r2SCAN+rVV10 predicts that Ca2AcSnN [P4/mmm, No. 123] has a Re εr at 633 nm wavelength of 10 and an imaginary dielectric function ε2(633 nm) of 7.9. DFT-r2SCAN gives Ba2Au4AlGe3 [P-4m2] a Re εr at 633 nm wavelength of -1.3 and an imaginary dielectric function ε2(633 nm) of 15. r2SCAN+rVV10 gives Ca5YTe6 [C2/m, No. 12] a Re εr at 633 nm wavelength of 5.5 and an imaginary dielectric function ε2(633 nm) of 0.35. r2SCAN+rVV10 predicts that BiRhS2 [P3m1] has a Re εr at 633 nm wavelength of 2.6 and an imaginary dielectric function ε2(633 nm) of 16. DFT-r2SCAN predicts that Mg2Ga4Ge [I4/mmm] has a Re εr at 633 nm wavelength of -2.6 and an imaginary dielectric function ε2(633 nm) of 43. DFT-r2SCAN predicts that CaIn5Al [P4/mmm, No. 123] has a Re εr at 633 nm wavelength of -21 and an imaginary dielectric function ε2(633 nm) of 15. DFT-r2SCAN predicts that Ba2Pd6AuP [C2/m, No. 12] has a Re εr at 633 nm wavelength of 2.5 and an imaginary dielectric function ε2(633 nm) of 19. DFT-r2SCAN predicts that ZrCuGeSb [P4/nmm, No. 129] has a Re εr at 633 nm wavelength of 8.5 and an imaginary dielectric function ε2(633 nm) of 19. r2SCAN+rVV10 predicts that HgAsP [Cm, No. 8] has a Re εr at 633 nm wavelength of 13 and an imaginary dielectric function ε2(633 nm) of 10. DFT-r2SCAN predicts that La4Ni3Ir [Pmm2, No. 25] has a Re εr at 633 nm wavelength of -0.47 and an imaginary dielectric function ε2(633 nm) of 24. DFT-r2SCAN gives Sc8C3NSe3 [R-3m, No. 166] a Re εr at 633 nm wavelength of 9.9 and an imaginary dielectric function ε2(633 nm) of 7.7. DFT-r2SCAN gives Pd5TlSe [P4/mmm, No. 123] a Re εr at 633 nm wavelength of -6.3 and an imaginary dielectric function ε2(633 nm) of 22. DFT-r2SCAN predicts that BaSrAg3 [Cmcm, No. 63] has a Re εr at 633 nm wavelength of -7.2 and an imaginary dielectric function ε2(633 nm) of 10. r2SCAN+rVV10 gives Zr2TiTe6 [C2/m, No. 12] a Re εr at 633 nm wavelength of 1.5 and an imaginary dielectric function ε2(633 nm) of 7.2. DFT-r2SCAN gives La2NiN3 [Immm, No. 71] a Re εr at 633 nm wavelength of 8.0 and an imaginary dielectric function ε2(633 nm) of 6.6. DFT-r2SCAN gives Sr2CuRhO6 [I4/m, No. 87] a Re εr at 633 nm wavelength of -1.0 and an imaginary dielectric function ε2(633 nm) of 10. DFT-r2SCAN gives La3Y2NbN6 [C2/m] a Re εr at 633 nm wavelength of 4.7 and an imaginary dielectric function ε2(633 nm) of 1.6. DFT-r2SCAN gives PaCu4Al2 [I4/mmm] a Re εr at 633 nm wavelength of 0.55 and an imaginary dielectric function ε2(633 nm) of 29. DFT-r2SCAN predicts that Ti2IrAl [F-43m] has a Re εr at 633 nm wavelength of 24 and an imaginary dielectric function ε2(633 nm) of 31. DFT-r2SCAN gives HfZrFeNi [F-43m, No. 216] a Re εr at 633 nm wavelength of 3.0 and an imaginary dielectric function ε2(633 nm) of 18. DFT-r2SCAN predicts that MgHfPt4Si2 [Amm2, No. 38] has a Re εr at 633 nm wavelength of 7.7 and an imaginary dielectric function ε2(633 nm) of 20. DFT-r2SCAN gives ZrMo3 [P4/mmm, No. 123] a Re εr at 633 nm wavelength of -5.9 and an imaginary dielectric function ε2(633 nm) of 26. r2SCAN+rVV10 predicts that Sc3SbTe2 [Immm] has a Re εr at 633 nm wavelength of 4.9 and an imaginary dielectric function ε2(633 nm) of 6.5. DFT-r2SCAN predicts that Ag5AuIn2 [Pbam, No. 55] has a Re εr at 633 nm wavelength of -20 and an imaginary dielectric function ε2(633 nm) of 9.1. DFT-r2SCAN gives ordered Sr0.25Ca0.75Zn2 [P3m1, No. 156] a Re εr at 633 nm wavelength of -11 and an imaginary dielectric function ε2(633 nm) of 18. DFT-r2SCAN gives WAl [P4/nmm] a Re εr at 633 nm wavelength of 15 and an imaginary dielectric function ε2(633 nm) of 12. DFT-r2SCAN predicts that ordered Sr0.25Ca0.75Ag [Pmm2, No. 25] has a Re εr at 633 nm wavelength of -10 and an imaginary dielectric function ε2(633 nm) of 9.5. DFT-r2SCAN gives Cs2AgPdF6 [Fm-3m] a Re εr at 633 nm wavelength of 2.7 and an imaginary dielectric function ε2(633 nm) of 0.54. DFT-r2SCAN predicts that Sc2PtSn [P21/m, No. 11] has a Re εr at 633 nm wavelength of 0.36 and an imaginary dielectric function ε2(633 nm) of 20. DFT-r2SCAN gives CaZnGa [Pnma] a Re εr at 633 nm wavelength of 3.0 and an imaginary dielectric function ε2(633 nm) of 26. DFT-r2SCAN gives MgAg2 [Cmcm, No. 63] a Re εr at 633 nm wavelength of -15 and an imaginary dielectric function ε2(633 nm) of 4.9. DFT-r2SCAN gives LaY2Cu6 [P6/mmm, No. 191] a Re εr at 633 nm wavelength of -14 and an imaginary dielectric function ε2(633 nm) of 7.7.